Calculated properties

YAl5 [P4/mmm] by HSE06 => volume per atom 19.2 A^3/atom
Ag2ZnGeS4 [I-42m] by rev-vdW-DF2 => calculated E_g (direct) 0.338 eV; vs expt.: band gap = 2.5 eV (tetragonal)
AlKTe2 [I-42d] by PET-OMAD-S+D3(BJ) (machine-learned potential) (remark: doubtful: it relaxed to a cell whose proportions differ from the given one's by over 8%) => volume per atom 32.5 A^3/atom
Si2Al3 [R-3m] by PBEsol => volume per atom 15.2 A^3/atom
SnSi4Ge2C [Pm], +2% biaxial strain in the (001) plane by r2SCAN+SOC => electronic density of states near the Fermi level (within about 0.2 eV) 0.098 states/eV per atom, strain energy per atom 9.354 meV/atom, mean in-plane stress σ_∥ (positive = tensile) 3.714 GPa
CaMgSe2 [P4/mmm], -1% biaxial strain in the (100) plane by optB88-vdW => calculated electronic band gap 1.37 eV
YbPtSb [F-43m] by PBEsol => electronic density of states near the Fermi level (within about 0.4 eV) 5.560 states/eV per atom
ZrSc2Al [P4/mmm] by PET-MAD-S 1.6 (machine-learned potential) => minimum optical phonon frequency ω_min at the Γ point (imaginary modes negative) 151.1 1/cm
ZnNa4P2 [R-3m] by PET-OMat-S (machine-learned potential) => elastic stiffness c44 6.59 GPa, highest zone-center phonon frequency of the computed cell 413.1 1/cm, Voigt-Reuss-Hill Poisson ratio ν_VRH 0.270, longitudinal wave velocity of the polycrystalline aggregate 4.471 km s⁻¹, transverse wave speed c_T in a polycrystalline solid 2.511 km s⁻¹, Debye temperature from elastic constants 283.5 K
In6AsP3Sb2 [P1] by PBEsol => arithmetic mean of the Voigt and Reuss shear moduli 26.49 GPa, Young's modulus (Voigt–Reuss–Hill average) 68.51 GPa, Voigt-Reuss-Hill Poisson ratio ν_VRH 0.293, Vickers hardness H_V from an empirical formula 4.000 GPa, longitudinal wave velocity of the polycrystalline aggregate 4.129 km s⁻¹, transverse wave speed c_T in a polycrystalline solid 2.233 km s⁻¹
Sr2CN2I2 [C2/m] by HSE06 => calculated E_g (direct) 5.124 eV
LuAcNa2Se4 [P2/m] by r2SCAN => minimum optical phonon frequency ω_min at the Γ point (imaginary modes negative) 49.33 1/cm
Ag2LiSbS4 [I-4], +1% strain along the [110] axis, no transverse cell relaxation by DD-r2SCANH => calculated E_g (direct) 2.307 eV
KRbMg3GeP4 [P2] by HSE06 => shortest P–neighbor distance in the first coordination shell 2.397 angstrom, largest P–ligand distance in the first coordination shell 2.672 angstrom
AgCo2Sc [P4/mmm] by r2SCAN => volume per atom 14.6 A^3/atom
rhombohedral TiBaO3 by LDA => calculated E_g (direct) 2.372 eV; vs expt.: TiBaO3 (tetragonal, P4mm): smallest direct gap = 3.13 eV (single crystal, 298 K, from k^2 extrapolation, optical absorption edge)
Al2GaTe3 [C2/m] by r2SCAN+D3(BJ) => calculated electronic band gap 1.69 eV
BAl6P6As [R3m] by r2SCAN => volume per atom 19.7 A^3/atom
BeTe [F-43m] by LDA => ε_∞ (isotropic average) 7.581, orientationally averaged refractive index in the long-wavelength limit 2.753, birefringence (n_e − n_o) 0.000; vs expt.: electronic permittivity = 7 (zinc blende, 298 K, infrared reflection), refractive index = 2.65 (at 589 nm)
Al2Ni3ZnTi2 [P-4m2] by MACE-MPA-0 (machine-learned potential) (remark: without LO-TO splitting) => highest phonon wavenumber at q = 0 (without LO–TO splitting) 300 1/cm
Cd3Hg2Zn2S7 [R3m] by PBEsol => incompressibility 64 GPa
Mo3W2Al [P4/mmm] by r2SCAN => electronic density of states near the Fermi level (within about 0.2 eV) 0.947 states/eV per atom, isotropically averaged Drude plasma energy 3.999 eV, intraband plasma energy for polarisation parallel to the basal plane 4.500 eV, c-axis Drude plasma frequency 2.732 eV, product of resistivity and electron mean free path, averaged over directions 11.10 10⁻¹⁶ Ω m², product of resistivity and electron mean free path in the ab plane 8.718 10⁻¹⁶ Ω m²
AgPtTi6 [Pm-3] by r2SCAN (remark: doubtful: the average over energy may be far from the value at the Fermi level itself, and can even change the other way) => electronic density of states near the Fermi level (within about 0.2 eV) 1.068 states/eV per atom
Al5N2As3 [R3m] by PET-MAD-S 1.6 (machine-learned potential) (remark: without LO-TO splitting) => highest phonon wavenumber at q = 0 (without LO–TO splitting) 719 1/cm